Simulation summary

Crystal & Symmetry & Theory & cRPA Hund's coupling J for the frontier d bands [eV] & Ratio of the intersite electron-transfer energy cost to the hopping-induced orbital broadening & cRPA U/W ratio of the frontier d bands & cRPA Hubbard U for the frontier d bands [eV] \\
\hline
cubic SrCrO3 & - & constrained RPA (on r²SCAN's bands without spin) & 0.43 & 0.94 & 1.37 & 3.2 \\
K2NbSe3 & P63/mcm & constrained RPA (on r²SCAN's bands without spin) & 0.23 & 1.12 & 1.56 & 1.9 \\
CaMoO3 & P2_1/m & constrained RPA (on r²SCAN's bands without spin) & 0.30 & 0.77 & 0.83 & 3.1 \\